Computed values

| Formula | Space group | System | Functional | Remark | Result |
|---|---|---|---|---|---|
| Al3Ni | No. 62 | Al-rich by 0.2 at.% | r²SCAN + dilute-defect thermodynamics | this method missed its lab check on diffusion in compounds | Q_eff (E_f + Em) for diffusion via Al vacancies, ∥ a, 300 °C 2.52 eV; effective diffusion activation energy Ea at 300 °C, Al self-interstitial mechanism, a direction, sum of formation and migration energies 2.42 eV; effective diffusion activation energy Ea at 300 °C, Ni self-interstitial mechanism, a direction, sum of formation and migration energies 3.69 eV |
| non-crystalline Si3N4 with 4.3 surface NH2 and 4.3 surface NH per square nanometer | - | methoxytrimethylsilane adsorbed, supercell area of 1.16 nm² | r²SCAN+rVV10 | one patch of a glass that a learned potential made; the slab has a lower form | shortest distance from the molecule's O to the surface's H 1.98 Å; q_Bader of the adsorbed molecule -0.01 e |
| Mo (molybdenum) | No. 229 | Al_Mo-O_i pair, supercell, N_sites = 108 | RPBE on rescaled r²SCAN geometries | not checked against measurements; the interaction reaches far, so further shells and periodic images may matter; only an order of magnitude, with no vibrational entropy | base-10 logarithm of the mass-action constant for pair formation at 100 °C (dilute solution, concentrations per host atom) 13.3; base-10 logarithm of the mass-action constant for pair formation at 400 °C (dilute solution, concentrations per host atom) 7.5 |
| amorphous oxide with a metal composition of In:Ga:Zn = 2:3:1 | - | O atom (bonded to 2 In and 2 Ga; to 1 In, 1 Ga and 1 Zn without the defect; 2.94 Å from the defect) at an O vacancy holding one H (charge -1; as H on metal; the missing O was bonded to 2 In, 1 Ga and 1 Zn; nearest metals In at 1.5 Å, In at 1.8 Å, In at 2.6 Å, In at 2.8 Å and Ga at 3.4 Å) | r2SCAN meta-GGA | such values missed their lab check; a learned potential made the glass; metals trap two of the electrons, and in HSE06 such forms are almost never as stable as charge +1 | C_Q(¹⁷O) 3.66 MHz; electric field gradient asymmetry parameter 0.27 |
| O diffusion from a deeper to a shallower site at Al/Ni-terminated NiAl(110) | - | least tightly bound of 7 adsorbed O per cell (10.0 per nm²), returning to its most stable surface site from its most stable site up to 2.15 Å below, with the others kept on the surface | RPBE on rescaled rev-vdW-DF2 geometries | not checked against measurements; the saddle leads to a state with another adatom moved | overall electronic energy barrier (w/o ZPVE) 0.75 eV |
| InGaZnO4 (IGZO) | No. 10 | Cr-on-Ga substitution, no cation disorder, net spin moment per supercell 1 μB in charge state +2 and 2 μB in charge state +1 | DD-r²SCAN | such values missed their lab check | emission FWHM at 0 K for electron capture in charge state +2 0.55 eV |
| gas-phase reaction Y(iPr-amd)3 → Y(iPr-amd)2 + iPr-amd | - | iPr-amd: N,N'-diisopropylacetamidinato | a collision-limit estimate on PBE0-D3(BJ) | not checked against measurements; the functionals disagree widely | log₁₀ of the upper-bound high-pressure-limit rate coefficient in s⁻¹ at 200 °C -31.0; log₁₀ of the upper-bound high-pressure-limit rate coefficient in s⁻¹ at 300 °C -21.8; log₁₀ of the upper-bound high-pressure-limit rate coefficient in s⁻¹ at 400 °C -15.3 |
| reaction Ti(N(CH3)2)3* → Ti(N(CH3)2)2* + N(CH3)2* on Si-terminated C49-TiSi2(021) (axes a < c < b) | - | - | RPBE//rev-vdW-DF2 | - | activation energy (Ea) relative to the adsorbed reactant state 0.08 eV |
| coincidence interface of Cu(111) with W(110) | - | 10:8 surface unit cells, twist angle 5.3°, in-plane strain in W of -0.3% and -2.3% | RPBE | the same calculation in r2SCAN missed its lab check; an idealized interface | work of adhesion (W_adh) 3.05 J m⁻² |
| clean RuAl(110) | - | surface Al atom (bonded to 6 Ru and 4 Al, and to Cl and Nb of the adsorbate; level with the adsorbate-free surface's top heavy atom) beside reacted NbCl5 (split into Cl3Nb (on Al and Ru) and 2 × Cl (on Al and Ru)), coverage 1.00 × 10¹⁴ cm⁻² | RPBE ΔSCF on r²SCAN+rVV10 geometries | its lab check passed, but had no case like this; other products may be lower | Al 2p3/2 relative binding energy (substrate line set to zero) 0.80 eV |
| methylated amorphous SiO2 with 2.8 Si-CH3/nm² and 1.4 OH/nm² (model of SiOCH) | - | reaction O-H* + Hf(NMe2)4 → O-Hf(NMe2)3* + HNMe2 (Hf(NMe2)4 = tetrakis(dimethylamido)hafnium) at a full inhibitor layer of (dimethylamino)trimethylsilane (bound by SiMe3(NMe2) + H* → SiC3H9* + C2H7N; 0.7 per nm²), in-plane cell area 1.45 nm², pressure of the gas 10 Pa | transition-state theory on r²SCAN+rVV10 | not checked against measurements; from a constrained structure, not a true saddle; one patch of a glass that a learned potential made; the slab may have a lower form; the top may be a constrained point on the way into the layer; with estimated vibrations | log10(r_net / s⁻¹) per site at 150 °C, competing reactions neglected -3.6; log10(r_net / s⁻¹) per site at 250 °C, competing reactions neglected -3.9; log10(r_net / s⁻¹) per site at 350 °C, competing reactions neglected -4.1 |
| ferroelectric orthorhombic hafnium oxide | - | interstitial N atom | DD-RSH-CAM | a lower state may be missing; a charge may not be stable; this method missed its lab check | (3+/2+) CTL above the VBM 2.17 eV; (3+/2+) CTL below the CBM 4.93 eV; (2+/+) CTL above the VBM 2.22 eV; (2+/+) CTL below the CBM 4.88 eV |
| c-silicon | - | complex formed by an interstitial H atom and B at a substitutional site, charge 0, C3v symmetry, local vibrational mode: the highest of 3, an asymmetric B-H-Si stretch | r2SCAN meta-GGA | - | fractional contribution of the defect's hydrogen atom to the kinetic energy of the mode 0.98; vibration angle of the defect's H atom from a ⟨111⟩ direction 1 degrees |
| polar orthorhombic ZrO2 (space group 29) with cation-site Sb at 6.25% and compensating O vacancies on 1.56% of the O sublattice | - | zero stress, single Zr30Sb2O63 SQS, lowest-energy unconstrained switching path found, 32 f.u. reversed | HSE06 on r²SCAN+rVV10 geometries | - | theoretical energy gap (at the transition state) 3.60 eV |
| h-BN | P63/mmc | interstitial Ag | r²SCAN+rVV10 | - | Bader charge on Ag for defect charge state q = +1 0.59 e; Bader charge on Ag for defect charge state q = 0 0.12 e; Bader charge on Ag for defect charge state q = -1 -0.11 e |
| amorphous oxide with a metal composition of In:Ga:Zn = 10:1:1 | - | In atom (bonded to 6 O; 3.77 Å from the defect) at interstitial H (charge -1; as a hydroxyl; nearest metals In at 2.6 Å, In at 2.7 Å, In at 2.7 Å, In at 2.8 Å and In at 2.9 Å) | r2SCAN meta-GGA | such values missed their lab check, which had only other elements; a learned potential made the glass; it may ionize in a larger cell; metals trap two of the electrons, and in HSE06 such forms are almost never as stable as charge +1 | quadrupole coupling constant C_Q of ¹¹⁵In 175 MHz; electric field gradient asymmetry parameter 0.49 |